Within r²SCAN with HSE06 band edges, O vacancy in Ba5Ta4O15 (space group P-3m1) (site 6i at 0.16 0.84 0.39) (remark: further charges may be stable) is found to have a zero-phonon line energy E_ZPL for capture of a hole by the defect with charge +1 of 3.64 eV, a Franck-Condon shift dFC for capture of a hole by a center of charge +1 of 1.27 eV, an average phonon energy ⟨ħω⟩ for hole trapping at a defect of charge +1 of 58 meV, a lower-bound estimate of the Huang–Rhys parameter S for hole trapping in charge state +1 of 21.9, a classical hole capture barrier (q = +1) of 1.11 eV and a PL peak position for radiative hole capture by the +1 charge state of 2.37 eV.